Simulation summary

r2SCAN run on orthorhombic BaAuGa2 (Cmcm), (001) face, 14.4 Å thick film finished: D(E) averaged from about 0.2 eV below to about 0.2 eV above EF = 0.508 states/eV per atom
r2SCAN run on MgZn2-type TiZn2, (10-10) face, 13.0 Å thick film finished: D(E) averaged from about 0.2 eV below to about 0.2 eV above EF = 0.450 states/eV per atom, spin polarisation in the vicinity of the Fermi level = 14.35 %, largest atomic spin magnetic moment = 1.210 μ_B
PBEsol run on tetragonal ThFe2Si2 (I4/mmm) finished: D(E) averaged from about 0.2 eV below to about 0.2 eV above EF = 0.637 states/eV per atom
LDA run on MgNi4P2 (R-3m), (11-20) surface, 5.6 Å film finished: D(E) averaged from about 0.2 eV below to about 0.2 eV above EF = 0.606 states/eV per atom
HSE06 run on LuFe4Ge2, (100) film, roughly 10 Å in thickness, outermost Ge sites occupied by Pb finished: D(E) averaged from about 0.2 eV below to about 0.2 eV above EF = 0.442 states/eV per atom, spin polarisation in the vicinity of the Fermi level = -13.75 %, largest atomic spin magnetic moment = 3.038 μ_B
HSE06 run on tetragonal Ti4Ru5Ge (P4/mmm), (101) face, 11.9 Å thick film finished: D(E) averaged from about 0.2 eV below to about 0.2 eV above EF = 0.216 states/eV per atom
r2SCAN run on tetragonal Hf2CuIn (I4/mmm) finished: D(E) averaged from about 0.2 eV below to about 0.2 eV above EF = 0.627 states/eV per atom
PBEsol run on orthorhombic CoNiGe (Pmc2_1), (100) face, 9.4 Å thick film finished: D(E) averaged from about 0.2 eV below to about 0.2 eV above EF = 0.913 states/eV per atom, spin polarisation in the vicinity of the Fermi level = -28.64 %, largest atomic spin magnetic moment = 1.285 μ_B